Calculated properties

formula  symmetry  case  method  largest atomic magnetic moment from PBEsol+U+V [Bohr magnetons]
layered perovskite VSr₂O₄  -  element: V  PBEsol+U+V (U and V by linear response)  0.79
vanadium(IV) oxide(B)  C2/m, monoclinic  element: V  PBEsol+U+V (U and V by linear response)  0.86
V3MoO6  R3  element: Mo  PBEsol+U+V (U and V by linear response)  1.65